First-principles data

Formula & Space group & Case & Method & Result \\
\hline
tetragonal ordered Sn$_{0.25}$Si$_{0.75}$ & P-4m2 & at 0.5 GPa & r2SCAN & volume per atom 23.2 Å³/atom \\
BeAg2SnS4 & I-4 & - & PBEsol & harmonic mean of the directional hole effective masses 0.466 m0; Voigt–Reuss–Hill shear modulus 21.53 GPa; E$_{VRH}$ 58.64 GPa; second-order elastic constant C$_{11}$ 92.48 GPa; second-order elastic constant C$_{12}$ 63.75 GPa \\
monoclinic Fe$_{9}$Ge & C2/m & at 10 GPa & r2SCAN & lowest ω$_{opt}$(Γ) (< 0 if imaginary) 143.1 cm^-1 \\
VTaAl6 & P4/mmm & - & PET-MAD-S 1.6 (machine-learned potential) & second-order elastic constant C$_{44}$ 103.7 GPa; VRH Poisson's ratio 0.183; polycrystalline longitudinal elastic wave velocity v$_{l}$ 7.032 km/s; polycrystalline shear wave velocity 4.380 km/s; Θ$_{D}$ (elastic) 582.4 K \\
tetragonal Ba$_{3}$MgN$_{2}$O & P4/mmm & - & SevenNet-0 (machine-learned potential) & Voigt–Reuss–Hill shear modulus 23.06 GPa; E$_{VRH}$ 60.54 GPa; second-order elastic constant C$_{11}$ 70.35 GPa; second-order elastic constant C$_{12}$ 39.02 GPa; second-order elastic constant C$_{13}$ 42.54 GPa; second-order elastic constant C$_{33}$ 104.9 GPa \\
rhombohedral ZnSiSe$_{3}$ & R-3 & - & PBEsol & electron effective mass m* 0.10 m0 \\
BaScMg2In2 & P-3m1 & - & r2SCAN-L & volume per atom 28.6 Å³/atom \\
orthorhombic GaAlPSb & Pmc2$_{1}$ & - & DD-r2SCANH & calculated band gap E$_{g}$ 1.01 eV \\
ScAuGe & F-43m & - & GW (G₀W₀@HSE06) & calculated lowest direct bandgap 1.212 eV \\
rhombohedral AlSiS & R-3m & +0.75% biaxial strain in the (0001) plane & r2SCAN+D3(BJ) & volume per atom 21.5 Å³/atom \\
tetragonal YRhBC & P4/nmm & - & r2SCAN & density ρ 6.734 g/cm3; average nearest-neighbour interatomic distance 1.903 Å; a-axis length 3.695 Å; lattice parameter c 7.751 Å; ⟨d⟩ from the Rh site to its 4 NNs 2.222 Å \\
rhombohedral LaAuNiZn & R3m & - & PBEsol & electron-phonon resistivity at 300 K 19.2 uOhm cm \\